Calculated properties

alpha-GeS, shear strain of +5.4% between the [010] and [001] directions
functional: LDA
remark: doubtful: it relaxed to a cell whose proportions differ from the given one's by over 8%
onset of strong absorption (10 per μm): 1.508 eV
reflectance at 589 nm: 50.09 %
refractive index at 589 nm: 5.247
extinction coefficient at 589 nm: 1.741
refractive index at 193 nm: 1.272
extinction coefficient at 193 nm: 2.679
measured: unstrained GeS (Pnma): refractive index 3.267 (at 589 nm)

calcium tin oxide (CaSnO₃) [P4/mbm]
functional: r2SCAN
onset of strong absorption (10 per μm): 4.479 eV
reflectance at 589 nm: 11.00 %
refractive index at 589 nm: 1.993
extinction coefficient at 589 nm: 0.000
refractive index at 193 nm: 2.434
extinction coefficient at 193 nm: 0.438